PBEsol predicts that CdMnSc$_{2}$C [P4/mmm] (remark: not the ground state; doubtful) has an electronic density of states near the Fermi level (within about 0.2 eV) of 0.681 states/eV per atom, an arithmetic mean of the Voigt and Reuss shear moduli of 81.93 GPa, a Hill-averaged Young's modulus of 203.7 GPa, an elastic constant C$_{11}$ of 265.1 GPa, an elastic constant C$_{12}$ of 20.85 GPa and an elastic constant C$_{13}$ of 71.45 GPa.

LDA+SOC predicts that YSi$_{2}$ [P6/mmm] (ε = +2% along [0001], all other strain components zero) has an electronic density of states near the Fermi level (within about 0.2 eV) of 0.585 states/eV per atom and an average band velocity magnitude at E$_{F}$ of 7.000 10⁵ m/s.

r2SCAN predicts that Mo$_{3}$Hf$_{4}$ [R$\bar{3}$m] (with the lattice vectors of Nb$_{4}$Mo$_{3}$) has an electronic density of states near the Fermi level (within about 0.2 eV) of 1.163 states/eV per atom, an arithmetic mean of the Voigt and Reuss shear moduli of 50.00 GPa, a Hill-averaged Young's modulus of 139.4 GPa, an elastic constant C$_{11}$ of 295.9 GPa, an elastic constant C$_{12}$ of 202.1 GPa and an elastic constant C$_{13}$ of 183.3 GPa.

AM05 gives La$_{2}$Ru$_{2}$CPb$_{2}$ [C2/m] an electronic density of states near the Fermi level (within about 0.2 eV) of 0.589 states/eV per atom.

r2SCAN predicts that Ti5MoCu2 [I4/mmm] has an electronic density of states near the Fermi level (within about 0.2 eV) of 1.263 states/eV per atom.

r2SCAN predicts that Bi$_{2}$Lu$_{2}$Cs$_{2}$S [I4/mmm] (ε = +2.4% along [100], all other strain components zero) has an electronic density of states near the Fermi level (within about 0.2 eV) of 0.243 states/eV per atom, a strain-induced change in total energy of 4.979 meV atom⁻¹ and a σ$_{uniaxial}$ (tensile > 0) of 1.868 GPa.

r2SCAN gives LaW2Si2C [P4/mmm] an electronic density of states near the Fermi level (within about 0.2 eV) of 0.368 states/eV per atom.

PBEsol gives CuNi$_{3}$Fe$_{2}$ [P4/mmm] an electronic density of states near the Fermi level (within about 0.2 eV) of 0.746 states/eV per atom, a spin polarisation in the vicinity of the Fermi level of -39.53 % and a largest atomic spin magnetic moment of 2.517 Bohr magnetons.

AM05 gives Al$_{2}$V$_{3}$C$_{2}$N$_{3}$ [R3m] (biaxial ε$_{∥}$ = -3%, (10$\bar{1}$0) plane) an electronic density of states near the Fermi level (within about 0.2 eV) of 0.364 states/eV per atom.

WC predicts that Ni$_{2}$MnTa [P4/mmm] has an electronic density of states near the Fermi level (within about 0.2 eV) of 0.533 states/eV per atom, an average band velocity magnitude at E$_{F}$ of 3.544 10⁵ m/s, a spin polarisation in the vicinity of the Fermi level of -60.33 % and a largest atomic spin magnetic moment of 1.921 Bohr magnetons.

OFR2 predicts that Cu2SnGeO6 [Pmm2] (-1.5% biaxial strain in the (001) plane) has an electronic density of states near the Fermi level (within about 0.2 eV) of 0.472 states/eV per atom.

rSCAN predicts that Al$_{2}$In$_{3}$N$_{4}$Sb [R3m] (1.5 GPa) has an electronic density of states near the Fermi level (within about 0.2 eV) of 0.116 states/eV per atom.

SOGGA predicts that AlCu$_{3}$Ni$_{3}$Ir [R3m] has an electronic density of states near the Fermi level (within about 0.2 eV) of 0.838 states/eV per atom.

OFR2 predicts that AlIn$_{4}$Ti$_{5}$ [P4/mmm] has an electronic density of states near the Fermi level (within about 0.2 eV) of 0.820 states/eV per atom.

AM05 predicts that MnCr3Ga4 [P4/mmm] has an electronic density of states near the Fermi level (within about 0.2 eV) of 0.680 states/eV per atom, a spin polarisation in the vicinity of the Fermi level of -48.27 % and a largest atomic spin magnetic moment of 2.452 Bohr magnetons.

PBEsol predicts that Cu$_{3}$Ti$_{2}$ [P4/nmm] (biaxial ε$_{∥}$ = +2.4%, (001) plane) has an electronic density of states near the Fermi level (within about 0.2 eV) of 0.497 states/eV per atom, a spin polarisation in the vicinity of the Fermi level of 0.88 %, a largest atomic spin magnetic moment of 0.220 Bohr magnetons, a strain-induced change in total energy of 11.08 meV atom⁻¹ and an average in-plane normal stress (+ tensile, − compressive) of 5.416 GPa.